Computed values

Y-substituted polar orthorhombic ZrO2 with Y on 6.25% of cation sites and 1.56% of the O sites vacant to compensate it, (001) epitaxial film, biaxial strain of -3%, alloy modelled by one Zr30Y2O63 SQS, spatially uniform switching by oxygen transit through the metal planes, via Pbcm
functional: DFT-LDA
remark: the same calculation in r2SCAN+rVV10 missed its lab check; real films switch at far lower fields
intrinsic coercive field from the path's steepest slope (forward): 18.0 MV/cm
intrinsic coercive field from the path's steepest slope (backward): 16.3 MV/cm

Pca2₁ HfO2 with Zr on 50% of cation sites, the dopants filling neighbouring cation planes one after another along a, Hf16Zr16O64 simulation cell under stress-free conditions, homogeneous 180° switching through the Pbcm structure with oxygen crossing the metal-atom planes
functional: r²SCAN
remark: the same calculation in r2SCAN+rVV10 missed its lab check; real films switch at far lower fields
intrinsic coercive field from the path's steepest slope (forward): 16.4 MV/cm
intrinsic coercive field from the path's steepest slope (backward): 16.4 MV/cm

Ca-substituted polar orthorhombic Hf0.5Zr0.5O2 with Ca on 3.12% of cation sites and 1.56% of the O sites vacant to compensate it, biaxially strained (+3%) (111) film, single Zr16Hf15CaO63 SQS, coherent polarization reversal by exchange of the polar and nonpolar spacer layers
functional: GGA-PBEsol
remark: the same calculation in r2SCAN+rVV10 missed its lab check; real films switch at far lower fields
intrinsic coercive field from the path's steepest slope (forward): 11.7 MV/cm
intrinsic coercive field from the path's steepest slope (backward): 10.7 MV/cm

polar orthorhombic (Pca21) ZrO2 with Al on 6.25% of the cation sites and compensating vacancies on 1.56% of the O sites, (001) film at -2% biaxial strain, one quasi-random Zr30Al2O63 cell, uniform polarization reversal with oxygen crossing the cation planes, through Pbcm
functional: r2SCAN+rVV10
remark: this method missed its lab check; real films switch at far lower fields
intrinsic coercive field from the path's steepest slope (forward): 15.4 MV/cm
intrinsic coercive field from the path's steepest slope (backward): 11.2 MV/cm

Sn-doped polar orthorhombic ZrO2 (Pca2₁) with Sn on 6.25% of cation sites, stress-free, single Zr30Sn2O64 special quasirandom structure, collective polarization reversal through the Pbcm intermediate with oxygen crossing the cation planes
functional: GGA-PBEsol
remark: the same calculation in r2SCAN+rVV10 missed its lab check; real films switch at far lower fields
intrinsic coercive field from the path's steepest slope (forward): 14.0 MV/cm
intrinsic coercive field from the path's steepest slope (backward): 13.9 MV/cm

Ti-doped polar orthorhombic ZrO2 (Pca2₁) with Ti on 6.25% of cation sites, (111) epitaxial film, biaxial strain of +1%, alloy modelled by one Zr30Ti2O64 SQS, spatially uniform switching by oxygen transit through the metal planes, via Pbcm
functional: r2SCAN+rVV10
remark: this method missed its lab check; real films switch at far lower fields
intrinsic coercive field from the path's steepest slope (forward): 12.8 MV/cm
intrinsic coercive field from the path's steepest slope (backward): 13.5 MV/cm

polar orthorhombic (Pca21) Hf0.5Zr0.5O2 with In on 6.25% of the cation sites and Ta on 6.25% of the cation sites, stress-free, one quasi-random Hf14Zr14In2Ta2O64 cell, uniform polarization reversal with oxygen crossing the cation planes, through Pbcm
functional: r2SCAN+rVV10
remark: this method missed its lab check; real films switch at far lower fields
intrinsic coercive field from the path's steepest slope (forward): 15.6 MV/cm
intrinsic coercive field from the path's steepest slope (backward): 15.5 MV/cm

Ce-doped polar orthorhombic ZrO2 (Pca2₁) with Ce on 12.5% of cation sites, stress-free, single Zr28Ce4O64 special quasirandom structure, collective polarization reversal through the Pbcm intermediate with oxygen crossing the cation planes
functional: DFT-LDA
remark: the same calculation in r2SCAN+rVV10 missed its lab check; real films switch at far lower fields
intrinsic coercive field from the path's steepest slope (forward): 13.4 MV/cm
intrinsic coercive field from the path's steepest slope (backward): 13.4 MV/cm

polar orthorhombic (Pca21) HfO2 with Ga on 12.5% of the cation sites and Nb on 12.5% of the cation sites, stress-free, one quasi-random Hf24Ga4Nb4O64 cell, uniform polarization reversal with oxygen crossing the cation planes, through Pbcm
functional: GGA-PBEsol
remark: the same calculation in r2SCAN+rVV10 missed its lab check; real films switch at far lower fields
intrinsic coercive field from the path's steepest slope (forward): 14.2 MV/cm
intrinsic coercive field from the path's steepest slope (backward): 13.3 MV/cm

Sc-doped wurtzite AlN with Sc on 16.7% of cation sites, ε = +2% (biaxial), (0001) film, Al40Sc8N48 SQS supercell, collective wurtzite-to-wurtzite inversion via the layered-hexagonal geometry
functional: GGA-PBEsol
remark: the same calculation in r2SCAN+rVV10 missed its lab check; real films switch at far lower fields
intrinsic coercive field from the path's steepest slope (forward): 18.0 MV/cm
intrinsic coercive field from the path's steepest slope (backward): 18.0 MV/cm

polar o-Hf0.5Zr0.5O2 co-doped with cation-site V (6.25%) and anion-site N (3.12%), stress-free, one SQS (Hf15Zr15V2O62N2), homogeneous switching, polar layers become spacers and spacers become polar
functional: GGA-PBEsol
remark: the same calculation in r2SCAN+rVV10 missed its lab check; another path to the same state is lower; real films switch at far lower fields
intrinsic coercive field from the path's steepest slope (forward): 11.8 MV/cm
intrinsic coercive field from the path's steepest slope (backward): 10.7 MV/cm

ZrO2 in the polar orthorhombic Pca2_1 structure doped with Si at 3.12% of cation sites and containing uncompensated O vacancies at 3.12% of O sites, zero stress, single Zr31SiO62 SQS, homogeneous polarization switching via the tetragonal phase
functional: r²SCAN
remark: the same calculation in r2SCAN+rVV10 missed its lab check; real films switch at far lower fields
intrinsic coercive field from the path's steepest slope (forward): 6.6 MV/cm
intrinsic coercive field from the path's steepest slope (backward): 5.6 MV/cm

polar orthorhombic (Pca21) HfO2 with Ga on 12.5% of the cation sites and Ta on 12.5% of the cation sites, stress-free, one SQS (Hf24Ga4Ta4O64), homogeneous switching, polar layers become spacers and spacers become polar
functional: DFT-LDA
remark: the same calculation in r2SCAN+rVV10 missed its lab check; real films switch at far lower fields
intrinsic coercive field from the path's steepest slope (forward): 11.6 MV/cm
intrinsic coercive field from the path's steepest slope (backward): 10.3 MV/cm

Pca2_1 HfO2:(La,Y) with 6.25% La and 6.25% Y on the cation sublattice and 3.12% charge-compensating V_O on the O sublattice, stress-free, single Hf28La2Y2O62 special quasirandom structure, collective polarization reversal through the Pbcm intermediate with oxygen crossing the cation planes
functional: DFT-LDA
remark: the same calculation in r2SCAN+rVV10 missed its lab check; real films switch at far lower fields
intrinsic coercive field from the path's steepest slope (forward): 27.3 MV/cm
intrinsic coercive field from the path's steepest slope (backward): 17.6 MV/cm

polar orthorhombic (Pca21) HfO2 with Si on 6.25% of the cation sites, (001) film at -3% biaxial strain, one quasi-random Hf30Si2O64 cell, uniform polarization reversal with the polar and spacer layers swapping roles
functional: DFT-LDA
remark: the same calculation in r2SCAN+rVV10 missed its lab check; real films switch at far lower fields
intrinsic coercive field from the path's steepest slope (forward): 18.4 MV/cm
intrinsic coercive field from the path's steepest slope (backward): 18.2 MV/cm

Sc-doped wurtzite GaN with Sc on 41.7% of cation sites, ε = -3% (biaxial), (0001) film, Ga28Sc20N48 SQS supercell, collective wurtzite-to-wurtzite inversion via the layered-hexagonal geometry
functional: r2SCAN+rVV10
remark: this method missed its lab check; real films switch at far lower fields
intrinsic coercive field from the path's steepest slope (forward): 35.6 MV/cm
intrinsic coercive field from the path's steepest slope (backward): 34.6 MV/cm

wurtzite AlN with Sc on 33.3% of the cation sites, stress-free, one quasi-random Al32Sc16N48 cell, uniform polarization reversal through the layered hexagonal structure
functional: GGA-PBEsol
remark: the same calculation in r2SCAN+rVV10 missed its lab check; real films switch at far lower fields
intrinsic coercive field from the path's steepest slope (forward): 8.9 MV/cm
intrinsic coercive field from the path's steepest slope (backward): 8.8 MV/cm

polar orthorhombic (Pca21) HfO2 with Ce on 6.25% of the cation sites, (111) film at 0% biaxial strain, one quasi-random Hf30Ce2O64 cell, uniform polarization reversal with oxygen crossing the cation planes, through Pbcm
functional: r²SCAN
remark: the same calculation in r2SCAN+rVV10 missed its lab check; real films switch at far lower fields
intrinsic coercive field from the path's steepest slope (forward): 18.0 MV/cm
intrinsic coercive field from the path's steepest slope (backward): 18.1 MV/cm

Sr-substituted polar orthorhombic ZrO2 with Sr on 3.12% of cation sites and 1.56% of the O sites vacant to compensate it, biaxially strained (+2%) (111) film, single Zr31SrO63 SQS, coherent polarization reversal by exchange of the polar and nonpolar spacer layers
functional: r2SCAN+rVV10
remark: this method missed its lab check; real films switch at far lower fields
intrinsic coercive field from the path's steepest slope (forward): 5.8 MV/cm
intrinsic coercive field from the path's steepest slope (backward): 6.0 MV/cm

wurtzite AlN with Zn on 8.33% of the cation sites and Zr on 8.33% of the cation sites, stress-free, one quasi-random Al40Zn4Zr4N48 cell, uniform polarization reversal through the layered hexagonal structure
functional: r²SCAN
remark: the same calculation in r2SCAN+rVV10 missed its lab check; real films switch at far lower fields
intrinsic coercive field from the path's steepest slope (forward): 25.7 MV/cm
intrinsic coercive field from the path's steepest slope (backward): 25.6 MV/cm

polar orthorhombic (Pca21) ZrO2 with Ga on 3.12% of the cation sites, Sc on 3.12% of the cation sites and compensating vacancies on 1.56% of the O sites, stress-free, one quasi-random Zr30GaScO63 cell, uniform polarization reversal through the tetragonal structure
functional: GGA-PBEsol
remark: the same calculation in r2SCAN+rVV10 missed its lab check; real films switch at far lower fields
intrinsic coercive field from the path's steepest slope (forward): 7.2 MV/cm
intrinsic coercive field from the path's steepest slope (backward): 5.1 MV/cm

Mg-substituted polar orthorhombic Hf0.5Zr0.5O2 with Mg on 3.12% of cation sites and 1.56% of the O sites vacant to compensate it, (111) epitaxial film, biaxial strain of -1%, alloy modelled by one Zr16Hf15MgO63 SQS, spatially uniform switching via a tetragonal structure
functional: DFT-LDA
remark: the same calculation in r2SCAN+rVV10 missed its lab check; real films switch at far lower fields
intrinsic coercive field from the path's steepest slope (forward): 10.6 MV/cm
intrinsic coercive field from the path's steepest slope (backward): 10.1 MV/cm

wurtzite ZnO with uncompensated vacancies on 2.08% of the O sites, stress-free, Zn48O47 cell, uniform polarization reversal through the layered hexagonal structure
functional: r2SCAN+rVV10
remark: this method missed its lab check; real films switch at far lower fields
intrinsic coercive field from the path's steepest slope (forward): 18.5 MV/cm
intrinsic coercive field from the path's steepest slope (backward): 18.5 MV/cm

polar orthorhombic (Pca21) ZrO2 with Ce on 6.25% of the cation sites, (001) film at -3% biaxial strain, one quasi-random Zr30Ce2O64 cell, uniform polarization reversal through the tetragonal structure
functional: GGA-PBEsol
remark: the same calculation in r2SCAN+rVV10 missed its lab check; real films switch at far lower fields
intrinsic coercive field from the path's steepest slope (forward): 9.0 MV/cm
intrinsic coercive field from the path's steepest slope (backward): 8.5 MV/cm